* clean, 2×1-reconstructed (001) face of silicon, band of the scissor of SnH2 bonded to Ge (one mode per cell) at the reacting site after the step SnH4(g) → SnH3* + H* (at neighbouring atoms of two dimers in one row (bare Si and bare Ge)), simulation cell of 2.4 nm²: DFT (PBEsol) (remark: not checked against measurements; the product may have lower forms) infrared intensity I_⊥ (per cell, field perpendicular to the surface plane) 55 km/mol
* V_O centre in the near-interface region of the SiO2/4H-SiC(11-20) system, 3.2 Å into the amorphous SiO2 from interface 1, total charge 0, reaction: Si-Si + H2 → Si-H + H-Si: r2SCAN+rVV10 (remark: one path at one site in one model; may include a change elsewhere in the stack; not checked against measurements) E_IS relative to neutral site + H2(g) -0.09 eV, E_TS − E(site⁰) − E(H2, gas) 2.55 eV, energy change from the isolated neutral site and gaseous H2 to the final state -0.13 eV
* the gas-phase silylation Hf(N(CH3)2)4 + SiH2Cl2 → Hf(N(CH3)2)3(SiHCl2) + HN(CH3)2: r2SCAN-D4//ωB97X-D3(BJ) (remark: not checked against measurements) heat of reaction ΔH at 298 K 61.9 kJ/mol
* ZnO, Li_{i}-Na_{Zn} pair, global-minimum configuration found for each charge state: hybrid DFT (HSE06) (remark: not checked against measurements) P_min (q = 0), lowest principal value of the elastic dipole tensor P_ij (P > 0 for expansion) 8.1 eV, intermediate eigenvalue of the elastic dipole tensor in charge state 0 (positive for lattice expansion) 8.1 eV, maximum eigenvalue of the elastic dipole tensor P_ij for q = 0 (positive = expansive) 8.6 eV
* W in Im-3m, ordered alloy with tellurium at a site fraction x = 1/16 on the tungsten sublattice, charge-neutral W15Te cell with Pm-3m symmetry, uniaxial tensile loading along [100], all other stress components relaxed to zero: RPBE true stress in tension at 14% strain 20.8 GPa, true stress in tension at 15% strain 20.7 GPa, true stress in tension at 16.2% strain 20.1 GPa, true stress in tension at 17.5% strain 18.8 GPa
* wurtzite AlN in P63mc, Re on Al's site, net spin 1 μB at charge +3 and 2 μB at charge +2: hybrid DFT (HSE06) trap level E_t − E_v (3+/2+) 0.59 eV, trap depth E_c − E_t (3+/2+) 5.00 eV
* interstitial H at the (-111) twin boundary in monoclinic HfO2, most stable interstitial site, charge -1, one solute atom per 1.32 nm²: DFT (r2SCAN) (remark: not checked against measurements; no finite-size charge correction; the two grains differ in potential) interstitial segregation energy with respect to bulk HfO2 (negative if segregation is exothermic) -1.62 eV
* CCCHCHO* dissociation to CHCHCC* + O* at the (100) surface of rhodium: harmonic transition-state theory on rev-vdW-DF2 (remark: this method missed its lab check on barriers) log10 k_f(200 °C) in s⁻¹ 0.3, log10 k_f(300 °C) in s⁻¹ 2.5, log10 k_f(400 °C) in s⁻¹ 4.0, lg(k_rev/s⁻¹) at 300 °C, site-normalised, unit coverages 0.4
* TiN(111), with a full layer of O in the places of the next N, and H on one O in three, surface O atom (bonded to 3 Ti, and to Si of the adsorbate; 0.2 Å above the adsorbate-free surface's top heavy atom) beside the adsorbed product of the step O-H* + Si2Cl6 → O-Si(SiCl3)Cl2* + HCl (SiCl3 = trichlorosilyl), coverage 1.08 per nm²: RPBE ΔSCF on r2SCAN+rVV10 geometries (remark: its lab check passed, but had no case like this; an idealized termination; the product may have lower forms) BE(O 1s) relative to the Fermi edge with single-line experimental calibration 532.04 eV
* bixbyite In2O3 in Ia-3, Ir on In's site, on the In site with 6 O neighbours at a mean 2.18 Å, net spin 3 μB at charge +3 and 2 μB at charge +2: DD-r2SCAN (remark: such barriers missed their lab check, and real ones can be far lower) Marcus barrier for conduction-band electron capture by the +3 charge state 1.45 eV
* B-Nb2O5 in C2/c, Sn_{Nb}, at the chemical-potential limit giving the lowest formation energy, Δμ(Sn) = -3.41 eV, Δμ(Nb) = -7.36 eV (elemental references): r2SCAN with HSE06 band edges (remark: not checked against measurements) formation energy at the VBM for charge state +1 0.85 eV
* SiI2OCH(CH3)2 on the mixed silicon/titanium-terminated Ti5Si3 (0001) surface: r2SCAN+rVV10//rev-vdW-DF2 (remark: the same calculation in rev-vdW-DF2 missed its lab check; run without spin, with rev-vdW-DF2's change with spin added; the program warned about an electronic state; some starts fell apart, so it may be short-lived) formation energy against CH4(g), H2O(g), SiH4(g), HI(g) and H2(g) -3.51 eV
* gas-phase dissociation WO2(NEt2)2⁺ → WO2(NEt2)⁺ (rearranged) + NEt2: ωB97M-V//ωB97X-D3(BJ) (remark: not checked against measurements) energy change on dissociation at 0 K 3.93 eV
* hydroxylated monoclinic ZrO2(-111) slab carrying 2.3 terminal OH groups, 2.3 bridging OH groups and 2.3 H2O molecules per square nanometer of surface, Ga atom (in C2H6Ga; bonded to 2 C, and to 2 O of the surface) of the adsorbed product of the step O-H* + GaMe3 → O-GaMe2* + CH4, θ = 0.75 nm⁻²: HSE06 ΔSCF on r2SCAN+rVV10 geometries (remark: its lab check passed, but had no case like this; its calibration, in a metal, may not carry over; the product may have lower forms) E_B(Ga 2p3/2) (adsorbate-free surface E_vac = 0, calibrated to one experimental line) 1121.76 eV
* bare In0.5Ga0.5As(110), S atom (in F3S, which has no bond to the surface; bonded to 3 F) of reacted SF6 (split into F3S (with no bond to the surface), F (on In), F (on As) and F (on Ga)), coverage 0.69 per nm²: r2SCAN on r2SCAN+rVV10 geometries (remark: the alloy is an ordered stand-in; other products may be lower) Bader atomic charge q(S) in the electronic ground state 2.65 e
* aqueous conversion of [Ce(C5H7O2)2(H2O)4]⁺ (square antiprismatic, doublet, ligand bound by 4 carbonyl O) to [Ce(C5H7O2)2(H2O)5]⁺ (capped square antiprismatic, doublet, ligand bound by 4 carbonyl O), balanced by liquid water; ligand, in any protonation state: acetylacetonate: ωB97M-V/SMD//B3LYP-D4 with no outer waters (remark: not checked against measurements) standard Gibbs energy change (ΔG°, 25 °C) 5.1 kJ/mol
* a-HfO2/1L-WS2 heterostructure, O atom (bonded to 3 Hf at 1.97 to 2.20 Å; 2.1 Å from the defect's centre; 3.3 Å into the amorphous HfO2 from the interface) at an O vacancy (charge 0; 4.2 Å into the amorphous HfO2 from the interface) in a stack: PBEsol ΔSCF on HSE06+D3(BJ) geometries (remark: atoms' shifts narrowly missed their lab check; one small model of the interface) O 1s binding energy shift with respect to the same atom without the defect 0.35 eV, O 1s initial-state shift referenced to the same atom without the defect 0.42 eV, final-state contribution to the O 1s core-level shift relative to the same atom without the defect -0.07 eV
* amorphous mixed oxide of indium, gallium and zinc in the atomic proportions 1:2:1, O atom (bonded to 1 In, 2 Ga and 1 Zn at 1.94 to 2.27 Å), melt-quench model no. 7, without defects: r2SCAN with semicore states (remark: such values missed their lab check; a learned potential made the glass) NQCC C_Q for ¹⁷O 1.22 MHz
* α-cristobalite SiO2 (101) with a trimethylsiloxy grafting density of 2.4 nm⁻² and a surface OH density of 2.4 nm⁻², C atom (in a molecule with no bond to the surface; bonded to H and 2 N; C-N 1.32 to 1.35 Å) of intact adsorbed 1,2,4-triazole, θ = 0.61 nm⁻²: PBEsol ΔSCF on r2SCAN+rVV10 geometries (remark: not checked against measurements; one of several forms of this termination) core-level C 1s binding-energy shift (relative to C bonded to H and 2 N in gaseous triazole, 1.32 and 1.36 Å from its heavy neighbours) -0.95 eV
* H* release from Mo((CH3)3CN)2(N(CH3)2)2* to form Mo((CH3)3CN)2(CH3NCH2)(N(CH3)2)* on Mo(321) bearing a coadsorbed Al layer of 5.4 atoms per nm², A = 1.67 nm²: harmonic transition-state theory on rev-vdW-DF2 (remark: this method missed its lab check on clean surfaces' barriers; may be too fast, as any rise to the separated fragments isn't counted) log10 k_f(200 °C) in s⁻¹ 9.7, log10 k_f(300 °C) in s⁻¹ 10.4, log10 k_f(400 °C) in s⁻¹ 10.9, log10 γ at 300 °C, γ = reaction probability per gas-surface collision 0.0
* HF attack on a Si(OH)2F-OSiH3 cluster representing SiO2 with Si–O bond rupture in aqueous medium, 1 further explicit water, etchant at 1 mol/L, associative path: PBE0-D3(BJ)/SMD//B3LYP-D4 (remark: this method missed its lab check) Gibbs free energy barrier at 25 °C (largest rise from the reactants or any preceding minimum) 59.1 kJ/mol, log10 of the Eyring rate constant per bond (s⁻¹) at 25 °C and 1 M etchant 2.4
* Si-O hydrolysis of SiF3-OHf(OH)3(aq) by H2O (Hf silicate cluster), model with 3 extra explicit waters, reacting associatively in pure water: ωB97M-V/C-PCM//B3LYP-D4 (remark: this method missed its lab check; the metal has fewer neighbors than in many solids, so may react far more easily than its film; the metal may hold too few waters; forms with a further bridge, which can be much lower, were left out) Gibbs free energy barrier at 25 °C (largest rise from the reactants or any preceding minimum) 50.5 kJ/mol, base-10 logarithm of the per-bond Eyring rate (s⁻¹) in neat water at 25 °C 4.0
* single O_Si defect 5.3 Å beneath the Si-terminated ZrSi2(021) surface, setting with b > a > c, off-site relaxation of O: rev-vdW-DF2 O–Zr NN distance 2.39 angstrom
* loss of SiH3 from adsorbed Si3H8, giving SiH3SiH2* and SiH3*, on Si-terminated TaSi2(10-12) already carrying 3.9 N(CH3)2 per nm², A = 1.53 nm²: optB88-vdW//rev-vdW-DF2 (remark: the same calculation in rev-vdW-DF2 missed its lab check on clean surfaces' barriers; the surface itself rearranges; the layer rearranges into a higher form than its reference, and a lower one may exist; only an estimate, as no saddle converged; it binds differently on the clean surface; the clean surface's value is doubtful) ΔΔE_TS (covered − clean, each vs. gas phase) 1.77 eV